Computed values

Q: What does HSE06 hybrid DFT give for Mn on Mo's site in free-standing monolayer 2H-MoSe2 (remark: may be a broken-symmetry spin state; such sites, shapes and spins missed their lab check)?
A: The net spin magnetic moment (q = +1) is 0.0 Bohr magnetons, the net spin magnetic moment (q = 0) is 1 Bohr magnetons and the net spin magnetic moment (q = -1) is 2 Bohr magnetons.

Q: What does transition-state theory on optB88-vdW//r2SCAN+rVV10 (no better than guessing on published processes) give for the initial uptake of MoO2Br2 after the inhibitor (dimethylamino)trimethylsilane (100 Pa; a layer with a one-molecule gap in each cell wherever it stays) on bare TiN(100) against amorphous SiO2 terminated by 4.1 OH per nm² (precursor pressure of 10 Pa) (remark: r2SCAN+rVV10 missed its lab check on sticking probabilities; first steps on ideal surfaces, not a film's selectivity; one patch of a glass that a learned potential made; the slab has a lower form; this approach missed its lab check on selectivity)?
A: The decimal log of the ratio of uptake rates on TiN(100) and on SiO2 at 250 °C is 5.9.

Task: estimate the r2SCAN meta-GGA result for an In atom (bonded to 6 O; to 5 O without the defect; 3.35 Å from the defect) at an O vacancy holding one H (charge +1; as H on metal; the missing O was bonded to 2 In and 1 Zn; nearest metals In at 1.8 Å, Zn at 1.9 Å, In at 2.1 Å, In at 3.3 Å and Zn at 3.4 Å) in a-InGaZnO (In:Ga:Zn = 3:1:1) (remark: such values missed their lab check, which had only other elements; a learned potential made the glass; includes a lasting rearrangement of the glass; the sign means little, as η is near 1).
Answer: C_Q(¹¹⁵In) 183 MHz and EFG tensor asymmetry 0.97

Task: estimate the RPBE result for off-center C on Si's site in rhodium silicide (RhSi) (P213, cubic) (remark: not checked against measurements).
Answer: relative formation energy of C (most stable site = 0) under extreme Rh-rich conditions, at which a native defect forms at no energy cost 0.00 eV, relative formation energy of C (most stable site = 0) under extreme Si-rich conditions, at which a native defect forms at no energy cost 1.48 eV and formation energy above that of the most favorable C site, for chemical potentials at the middle of their allowed range 0.24 eV

Task: estimate the rev-vdW-DF2 on r2SCAN+rVV10 geometries result for one Rh atom on a free-standing InSe monolayer missing one Se atom from its upper face (remark: the same calculation in r2SCAN+rVV10 missed its lab check).
Answer: binding energy at the global-minimum site with respect to the free atom, positive if bound 6.26 eV, transition-state energy for penetration relative to the free atom -3.29 eV, ΔE at the most stable site, relative to an adatom on the defect-free sheet -2.43 eV and energy relative to an adatom on the pristine sheet at the transition state for passing through 0.54 eV

Task: estimate the a mean-field microkinetic model on r2SCAN+rVV10//rev-vdW-DF2 (worse than guessing on published processes) result for thermal ALD of IrAl on Al/Ir-terminated IrAl(110) from IrCp(CO)2, then Al(CH3)3, then H2 (doses: 10 Pa for 2 s then 100 Pa for 10 s then 100 Pa for 10 s, with 5 s purges) (remark: this model missed its lab check; the model has no sink for the precursor's carbon, so any that stays limits growth; no growth of IrAl; that may be false, as this functional puts deposition too far uphill; not yet steady).
Answer: net Al GPC at 200 °C 0.00 atoms/nm² and net Ir GPC at 200 °C 0.078 atoms/nm²

Task: estimate the HISS result for a vacancy of N in wurtzite AlN (P63mc) (net spin 0 μB at charge +3 and 1 μB at charge +2) (remark: such values missed their lab check).
Answer: photoluminescence linewidth at 0 K for recombination of a conduction-band electron with the defect in charge state +3 0.60 eV

Q: What does r2SCAN+rVV10 give for a surface Hf atom (bonded to 6 O, and to O of the adsorbate; 1.8 Å below the adsorbate-free surface's top heavy atom) beside intact adsorbed HCOOH on hydroxylated monoclinic HfO2 (-111) facet with 2.3 terminal OH and 2.3 μ-OH groups per nm² (adsorbed at an areal density of 0.76/nm²) (remark: at best metastable, as a reacted form is lower)?
A: The smallest bond length d(Hf–O) is 2.06 Å, the longest Hf–O bond is 2.24 Å and the d(Hf–O_ads) is 2.24 Å.

Q: What does r2SCAN meta-GGA give for wurtzite GaN with Y on 8.33% of the cation sites ((0001) film at +2% biaxial strain, one quasi-random Ga44Y4N48 cell, uniform polarization reversal through the layered hexagonal structure) (remark: the same calculation in r2SCAN+rVV10 missed its lab check; real films switch at far lower fields)?
A: The homogeneous-switching coercive field from the path's steepest slope, forward is 34.7 MV/cm and the intrinsic switching field from the maximum slope of the energy path, backward is 34.6 MV/cm.

Q: What does RPBE//rev-vdW-DF2 give for PF3(a) → PF2(a) + F(a) on CoAl(110)-Al/Co?
A: The E_a from the adsorbed reactant is 0.89 eV and the transition-state level on the energy profile, with the gas-phase reactant as zero is -0.45 eV.

Task: estimate the HSE06-D3(BJ)//r2SCAN+rVV10 result for the reaction Ag* + Cl* + CF3COOH(g) → Ag(CF3COO)* + HCl(g) at a top Ag atom (originally bonded to 4 Cl) on AgCl(100) (1.81 nm² cell) (remark: not checked against measurements; the whole slab distorted, so it may not be the real surface).
Answer: reaction energy ΔE for taking up the ligand 0.87 eV

Q: What does RPBE//rev-vdW-DF2 give for the reaction IrCl* → Ir* + Cl* on Ir(111) precovered with 7.8 CO per nm² (slab area 1.03 × 10⁻¹⁴ cm² per cell) (remark: this method puts whole depositions too far uphill; the layer rearranges into a higher form than its reference, and a lower one may exist)?
A: The ΔE_rxn (species adsorbed separately) is 1.13 eV.

Task: estimate the transition-state theory on optB88-vdW//r2SCAN+rVV10 result for the reaction O-H* + MoF6 → O-MoF5* + HF at a full inhibitor layer of ethanol (bound by EtOH + OH* → C2H5O* + H2O; 5.4 per nm²) on a-Al2O3 (7.2 OH/nm²) (1.11 nm² slab cell, gas phase at 10 Pa) (remark: not checked against measurements; from a constrained structure, not a true saddle; one patch of a glass that a learned potential made; the slab has a lower form; with estimated vibrations).
Answer: log10 of net reaction events per site per second at 250 °C, disregarding competing reactions -1.6, log10 of net reaction events per site per second at 400 °C, disregarding competing reactions -1.5 and log10 of net reaction events per site per second at 550 °C, disregarding competing reactions -1.4

Q: What does r2SCAN meta-GGA give for an O atom (bonded to 4 In; 3.22 Å from the defect) at interstitial H (charge +1; as a hydroxyl; nearest metals In at 2.7 Å, In at 2.8 Å, In at 2.8 Å, Ga at 3.0 Å and In at 3.2 Å) in amorphous In-Ga-O with In:Ga = 3:1 (remark: such values missed their lab check; a learned potential made the glass; includes a lasting rearrangement of the glass)?
A: The ¹⁷O quadrupole coupling C_Q (eQV_zz/h) is 2.07 MHz and the EFG tensor asymmetry is 0.53.

Task: estimate the r2SCAN meta-GGA result for an In atom (bonded to 5 O at 2.05 to 2.25 Å) in InGaZnO4 in the amorphous phase (pristine structure from quench run 5) (remark: such values missed their lab check, which had only other elements; a learned potential made the glass).
Answer: C_Q(¹¹⁵In) -177 MHz and EFG tensor asymmetry 0.21

Q: What does HISS give for the vacancy–vacancy complex (VSi–VSi) in 4H-silicon carbide (both on k sites of Si, spin moment 2 μB in charge state 0 and 3 μB in charge state -1) (remark: the same atoms are lower as another defect; the spin is unsure; may be a broken-symmetry spin state; such values missed their lab check)?
A: The Franck–Condon relaxation energy in charge state 0 after a vertical transition from charge state -1 is 0.52 eV, the S_HR in charge state 0, from the geometry of charge state -1 is 8.5, the effective harmonic phonon energy of the q = 0 potential energy curve in the 0/-1 configuration coordinate diagram is 55 meV, the Franck–Condon relaxation energy in charge state -1 after a vertical transition from charge state 0 is 0.51 eV, the S_HR in charge state -1, from the geometry of charge state 0 is 8.3 and the effective harmonic phonon energy of the q = -1 potential energy curve in the 0/-1 configuration coordinate diagram is 56 meV.

Q: What does rev-vdW-DF2 on r2SCAN+rVV10 geometries give for the reaction Si-N + HF → Si-F + H-N of one molecule with one Si-N bond in Si28B24N54C8H10 model of amorphous SiBCN with 8 at.% hydrogen (at one representative 1.74 Å Si–N bond, attacked Si coordinated by 4 N, leaving N by 1 B and 2 Si at 116° and 121° to that bond) (remark: not checked against measurements; the glass is a bond-switching model; other bonds change too; this glass's gap and easiest reactions may be those of defects)?
A: The relative energy ΔE of the reactant complex (free gas + empty glass = 0) is 0.16 eV.

Q: What does ωB97M-V//ωB97X-D3(BJ) give for gaseous Rh(PMe3)⁻ (anion of: (trimethylphosphine)rhodium) (remark: more diffuse functions might bind the anion more; the ion is at best metastable)?
A: The multiplicity of the most stable spin state is 1.

Task: estimate the r2SCAN+rVV10//rev-vdW-DF2 result for solid C12H27B (SMILES CC(C)(C)B(C(C)(C)C)C(C)(C)C) (molecular crystal, space group P63) (remark: the same calculation in rev-vdW-DF2 missed its lab check on differences between like compounds).
Answer: static sublimation energy without vibrational contributions 79.7 kJ/mol and heat of sublimation at 298 K 76.7 kJ/mol

Q: What does r2SCAN+rVV10 give for the reaction Si2H6(g) + H* → SiH3* + SiH4(g) (exchange with a surface group; the molecule's Si atom gives one of its own H atoms to the leaving group, and takes the surface's) at a surface Si atom on H-covered Si0.75Ge0.25(001) 2×1 surface, epitaxially strained by −1.0% to match Si (slab model with a 2.36 nm² lateral cell) (remark: not checked against measurements; one random arrangement of the alloy)?
A: The activation barrier from the adsorbed state is 1.87 eV, the E_TS − E(separated reactants) is 1.52 eV, the backward barrier from the adsorbed products is 1.96 eV and the E_a,overall incl. desorption (largest energy increase from any state to a later one) is 1.87 eV.

Task: estimate the r2SCAN+rVV10 result for RuO4 on the (0001) face of low-quartz SiO2 bearing 9.7 geminal silanol groups per nm² (coverage 0.70 × 10¹⁴ cm⁻², molecular state).
Answer: smallest interatomic distance between non-bonded adsorbate Ru and surface O atoms 3.11 Å and largest Ru-O bond length change, adsorbed minus free molecule 0.008 Å

Q: What does scalar-relativistic r2SCAN give for an isolated pair of neutral V and Os atoms (lowest electronic state found, relative to the separate atoms) (remark: not checked against measurements; r2SCAN's free V atom has a configuration that isn't the lowest in CCSD(T); lacks spin-orbit coupling, which matters here)?
A: The interatomic potential at 1 Å is 125.8 eV, the interatomic potential at 1.1 Å is 72.35 eV, the interatomic potential at 1.2 Å is 40.23 eV, the interatomic potential at 1.3 Å is 20.79 eV, the interatomic potential at 1.4 Å is 9.233 eV and the interatomic potential at 1.5 Å is 2.570 eV.

Q: What does PBE0-D3(BJ)//ωB97X-D3(BJ) give for gaseous WSCl⁺ (triplet, cation of: chlorosulfidotungsten) (remark: the singlet is spin-contaminated, so the true gap is probably about twice this)?
A: The E_el(S = 0) − E_el(S = 1) is 0.35 eV.

Q: What does r2SCAN on HSE06 geometries give for the vacancy–boron complex (VSi–BSi) in silicon (Si) (0 charge state, S = 1/2, symmetry close to Cs)?
A: The total spin-up minus spin-down population of the B atoms is 0.01 electrons and the total spin-up minus spin-down population of the Si atoms is 0.99 electrons.

Q: What does r2SCAN-D4/SMD//B3LYP-D4 give for the rupture of the Si–N linkage upon OH⁻ attack on Si(NH2)3–NHSi(NH2)3 (a molecular model of silicon nitride) in aqueous media (microsolvated by 3 extra waters, 1 mol/L etchant, associative route) (remark: this method missed its lab check; the change with temperature is unreliable; ωB97M-V's Si-N barriers are far below those from measured etch rates)?
A: The log10 k (Eyring, per bond, k in s⁻¹, 80 °C, 1 M etchant) is 1.1.

Q: What does rev-vdW-DF2 give for orthorhombic silicon phosphide (Cmc21, orthorhombic) (remark: not checked against measurements)?
A: The Δ_fH at T = 298 K, harmonic, referenced to Si(s) + black P is -0.148 eV/atom.

Task: estimate the B2GP-PLYP-D3(BJ)//ωB97X-D3(BJ) result for cleavage of the BiF2–F bond in gas-phase BiF3 (remark: not checked against measurements).
Answer: BDE at 0 K 4.38 eV

Task: estimate the r2SCAN+rVV10 result for rock salt-type AlN:Mg,Ta (8.33% Mg, 4.17% Ta, relative to all cations) (stress-free, Al42Mg4Ta2N48 SQS supercell, one configuration) (remark: not checked against measurements).
Answer: lattice constant a 4.082 Å

Task: estimate the a collision-limit estimate on ωB97M(2)//PBE0-D3(BJ) result for the gas-phase reaction Nb(SiH3)Cl4 → NbCl4 + SiH3 (remark: not checked against measurements).
Answer: log₁₀ of the upper-bound high-pressure-limit rate coefficient in s⁻¹ at 200 °C 2.2, log₁₀ of the upper-bound high-pressure-limit rate coefficient in s⁻¹ at 300 °C 4.9 and log₁₀ of the upper-bound high-pressure-limit rate coefficient in s⁻¹ at 400 °C 6.8

Task: estimate the r2SCAN+rVV10 result for the etch step (*Ge)2(*GeH)GeH + NH3(g) → (*Ge)(*GeH)GeH(NH2) + *GeH (NH3 breaking the Ge-Ge back bond) on dimerized Ge(100)-(2×1) with one terminal Ge-H bond per dimer atom (simulation box with 1.28 nm² in-plane area).
Answer: barrier ZPE correction (referenced to the adsorbed initial state) -0.12 eV, transition-state ZPVE relative to that of the separated reactants -0.08 eV, ΔZPE for reactant adsorption 0.04 eV and ΔZPE_rxn (separated reactants → product) -0.03 eV

Task: estimate the r2SCAN+rVV10 result for the reaction [C4H9O3P]H* + Ru(EtCp)2 → [C4H9O3P]Ru(EtCp)* + EtCpH (Ru(EtCp)2 = bis(ethylcyclopentadienyl)ruthenium) at a full inhibitor layer of butylphosphonic acid (bound by BuPO3H2 + OH* → PC4H10O3* + H2O; 4.7 per nm²), less one molecule per cell, on a-Ta2O5 (4.7 OH/nm²) (1.27 nm² of surface per supercell) (remark: not checked against measurements; one patch of a glass that a learned potential made; the reference layer relaxed to a lower form; the slab has a lower form).
Answer: reaction energy with the products still adsorbed, referenced to the separated reactants 0.27 eV

Q: What does RPBE give for a ruthenium-site vacancy (VRu) in Ru2 Si1 (Pnma, orthorhombic) (remark: the same calculation in r2SCAN missed its lab check on diffusion in compounds)?
A: The effective formation energy at 300 °C and exact stoichiometry is 1.38 eV.